Computed values

Sc2Mo3O12 (Pbcn), O vacancy, site 8d at 0.24 0.32 0.49
functional: r2SCAN with HSE06 band edges
remark: further charges may be stable
zero-phonon transition energy for hole capture by the q = +1 defect: 3.51 eV
lattice reorganization energy λ (h⁺ capture, initial q = +1): 0.98 eV
average phonon energy for hole capture in charge state +1: 83 meV
Huang–Rhys factor (lower bound) for hole capture in the +1 charge state: 11.9
classical activation energy for non-radiative capture of a hole by the defect with charge +1: 1.62 eV
luminescence band maximum for radiative capture of a hole by the defect with charge +1: 2.52 eV